First-principles data

crystal	space group	case	theory	remark	result
wurtzite AlN	-	nitrogen self-interstitial next to a nitrogen self-interstitial, charge -2, atom: N with 4 Al at 1.81 to 2.15 Å, 2.4 Å from the defect	r2SCAN ΔSCF	such values missed their lab check	ΔEB(N 1s) relative to the perfect crystal -1.81 eV; initial-state term of ΔEB(N 1s) (defective minus perfect crystal) -1.67 eV; final-state contribution to the N 1s core-level shift relative to the perfect crystal -0.14 eV
uncovered (111) face of CoSi2 with a terminal silicon–cobalt–silicon trilayer	-	N atom (bonded to 2 C and Si, and to Si of the surface) of intact adsorbed SiMe3(NMe2), θ = 0.91 nm⁻²	RPBE ΔSCF on r2SCAN+rVV10 geometries	not checked against measurements	N 1s binding energy plus the adsorbate-free surface's work function, minus the 1s binding energy of N bonded to 2 C and one Si in gas-phase Me3SiNMe2 0.98 eV
amorphous Al2O3 film with TiN(001) top and bottom electrodes and 5.2 × 10¹⁴ cm⁻² of extra oxygen	-	N atom (bonded to 5 Ti at 2.04 to 2.17 Å; 4.0 Å from the defect's centre; in the electrode's outer plane) at La on Al's site (3.6 Å into the amorphous Al2O3 from the electrode's outer plane) in a stack	LAK ΔSCF on r2SCAN geometries	atoms' shifts narrowly missed their lab check; one small model of the interface; the stack has a lower, rebuilt form; includes a wider rearrangement of the stack; atoms move off their sites	ΔBE (N 1s, same atom, with defect minus without) -0.12 eV
Si2N2O	Cmc21	Al on Si's site next to a vacancy of O, charge +1, atom: N with 2 Si at 1.70 to 1.71 Å and 1 Al at 1.75 Å, 1.7 Å from the defect	r2SCAN ΔSCF	such values missed their lab check	ΔEB(N 1s) relative to the perfect crystal 0.16 eV; initial-state term of ΔEB(N 1s) (defective minus perfect crystal) 0.23 eV; final-state contribution to the N 1s core-level shift relative to the perfect crystal -0.07 eV